DFT results

cesium americium chloride (CsAm₂Cl₈) (C2/m, no. 12) by r2SCAN+rVV10 => ρλ product along the least favorable axis 182 ×10⁻¹⁶ Ω m², current spin polarization 100 %